- Ta2N (P-31m): HSE06 average DOS within approximately ±0.2 eV of the Fermi level 0.245 states/eV per atom
- In4BSb5 (R3m): r2SCAN average DOS within approximately ±0.2 eV of the Fermi level 0.074 states/eV per atom